First-principles data

Task: estimate the HSE result for Y on Si's site in diamond cubic Si (Fd-3m) (net spin 1 μB at charge 0 and 0 μB at charge -1).
Answer: mass-weighted displacement ΔQ between the charge states (0/-1) 3.87 amu^½ Å and largest displacement of an atom between the charge states (0/-1) 0.33 Å

Task: estimate the r2SCAN+rVV10 result for a ferroelectric Pca2_1 Hf0.5Zr0.5O2(001) film sandwiched between Mo(110) electrodes under short-circuit conditions (8 cation planes thick, ordered alloy, at +1% biaxial strain, bcc Mo strained to fit the film, abrupt single-domain model, polarization counted from cubic fluorite, planes counted from the interface that the polarization points away from) (remark: not checked against measurements).
Answer: out-of-plane polar cation-anion offset in cation plane 2 0.26 Å, out-of-plane polar cation-anion offset in cation plane 3 0.27 Å, out-of-plane polar cation-anion offset in cation plane 4 0.27 Å, out-of-plane polar cation-anion offset in cation plane 5 0.28 Å, out-of-plane polar cation-anion offset in cation plane 6 0.27 Å and out-of-plane polar cation-anion offset in cation plane 7 0.29 Å

Task: estimate the CCSD(T)//ωB97X-D3(BJ) result for the reaction GeClBr3(g) + e⁻ → GeBr3(g) + Cl⁻(g) (remark: not checked against measurements).
Answer: thermochemical threshold energy at 0 K 0.17 eV

Q: What does r²SCAN give for F on O's site next to interstitial H in monoclinic ZrO2 (P21/c) (charge 0, at a 3-fold site of O, C1 symmetry, atom: the defect's F, with 1 H, 3 Zr and 5 O as neighbours)?
A: The single-atom (Einstein) wavenumber (stiffest axis, with all other atoms held) is 438 cm-1, the single-atom (Einstein) wavenumber (middle axis, with all other atoms held) is 333 cm-1 and the single-atom (Einstein) wavenumber (softest axis, with all other atoms held) is 271 cm-1.

Q: What does r2SCAN+rVV10 give for Pca21-phase Hf0.5Zr0.5O2 with aluminum on 6.25% of its cation sites, 1.56% of its O sites vacant to compensate and a further 1.56% vacant without compensation (zero external stress, random alloy modelled by one Hf15Zr15Al2O62 SQS) (remark: not checked against measurements)?
A: The Hill bulk modulus is 197 GPa and the Hill shear modulus is 91 GPa.

Q: What does r²SCAN give for an O atom (bonded to 4 In; 3.94 Å from the defect) at an O vacancy (charge +2; the missing O was bonded to 4 In; nearest metals In at 2.2 Å, In at 2.4 Å, In at 2.4 Å, In at 2.7 Å and In at 4.0 Å) in amorphous In2O3 (remark: not checked against measurements; a learned potential made the glass; without the cell's charged background, about 0.2 eV higher per unit of positive charge; with the core hole its sign may differ)?
A: The initial-state O 1s binding-energy shift (relative to its element's mean in the defect-free film) is 0.47 eV and the initial-state O 1s binding-energy shift (relative to the same atom without the defect) is -0.09 eV.

Task: estimate the RPBE//rev-vdW-DF2 result for the surface reaction CHCHC_ads → CHC_ads + CH_ads on Rh(111) with an O precoverage of 7.9 × 10¹⁴ atoms/cm² (lateral cell area: 1.01 nm²) (remark: the layer rearranges into a higher form than its reference, and a lower one may exist; the search may have missed a lower arrangement of the layer).
Answer: activation barrier from the adsorbed reactant 1.53 eV, reverse activation barrier from the separately adsorbed products 1.05 eV and energy of the transition state less that on the clean surface, both relative to the gas 2.14 eV

Q: What does rev-vdW-DF2 on r2SCAN+rVV10 geometries give for single Ir atom on freestanding graphene containing a C monovacancy at 2% biaxial tension (remark: the same calculation in r2SCAN+rVV10 missed its lab check)?
A: The binding energy (at its deepest site, against the free atom, positive if bound) is 10.05 eV and the energy relative to an adatom on the pristine sheet (at its deepest site) is -8.40 eV.

Q: What does r2SCAN+rVV10 give for B-doped zinc-blende Al0.67Sc0.33N (16.7% of cations replaced) (zero external stress, random alloy modelled by one Al24Sc16B8N48 SQS)?
A: The mean Bader charge of Al is 2.48 e, the mean Bader charge of Sc is 1.88 e, the mean Bader charge of B is 2.23 e and the mean Bader charge of N is -2.24 e.

Task: estimate the HSE result for interstitial H next to interstitial N in wurtzite GaN (P63mc) (in its lowest form at each charge) (remark: the pair may not be bound; a charge isn't stable at this strain; not checked against measurements).
Answer: transition level above the valence band top at -1% strain under uniaxial stress along [100] in the most favourable orientation (+2/+1) -0.017 eV

Q: What does HSE06 ΔSCF on r2SCAN+rVV10 geometries give for a C atom (in C2H4O2; bonded to 3 H and C) of reacted acetic acid (turned into C3H7O2 (with CH3 from the slab, on Si)) on amorphous SiO2 with 4.1 Si-CH3 per nm² (coverage 0.69 per nm²) (remark: not checked against measurements; one small patch, and a learned potential made the glass; other products may be lower)?
A: The core-level C 1s binding-energy shift (relative to C bonded to 3 H and C in gaseous AcOH) is -2.01 eV.

Task: estimate the r2SCAN+rVV10 result for trisilylamine adsorbed on bare CoSi2(111), ending in a Si-Co-Si trilayer (intact molecule, surface coverage 0.91 nm^-2) (remark: at best metastable, as a reacted form is lower in r2SCAN+rVV10).
Answer: deformation energy of the surface 0.09 eV, deformation energy of the adsorbate 0.58 eV, interaction energy of the deformed adsorbate and surface -1.27 eV and nonlocal dispersion term of the adsorption energy -0.53 eV

Task: estimate the r2SCAN+rVV10 result for H2 adsorbed on a full inhibitor layer of 1,3-dimethylimidazol-2-ylidene (bound by IMe → C5H7N2* + ½ H2; 2.6 per nm²) on clean Mo(110) surface (slab cell with a surface area of 1.54 nm²).
Answer: shortest distance from the molecule's H to the surface's H 2.37 Å and net Bader charge of the adsorbed molecule -0.01 e

Task: estimate the rev-vdW-DF2 result for CH3CCC(CH3)O adsorbed on Al/Ni-terminated NiAl(110).
Answer: zero-point energy change on adsorption 0.03 eV, net Bader charge on the adsorbate -1.63 e, work function change on adsorption (one adsorbate per 0.94 nm²) -0.85 eV and highest harmonic wavenumber of the adsorbate 3051 cm-1

Task: estimate the r2SCAN+rVV10 result for the tetragonal polymorph of HfO2 (P42/nmc) with 12.5% of its cation sites taken by La and 12.5% by Ta (zero external stress, random alloy modelled by one Hf24La4Ta4O64 SQS) (remark: not checked against measurements; the tetragonal cell is distorted, and is tetragonal only on average).
Answer: mean optical permittivity 4.79

Task: estimate the HSE06 ΔSCF on r2SCAN+rVV10 geometries result for a C atom (in C13H17Hf; bonded to H, 2 C and Hf; one of 8 alike) of the adsorbed product of the step O-H* + Hf(MeCp)2Me(OMe) → O-Hf(MeCp)2Me* + MeOH on hydroxyl-covered monoclinic HfO2(-111) with OH densities of 2.3 nm⁻² (terminal) and 2.3 nm⁻² (bridging) (θ = 0.76 nm⁻²) (remark: not checked against measurements; the product may have lower forms).
Answer: core-level C 1s binding-energy shift (relative to C bonded to H, 2 C and Hf in gaseous Hf(MeCp)2Me(OMe), 1.42, 1.42 and 2.50 Å from its heavy neighbours) -0.25 eV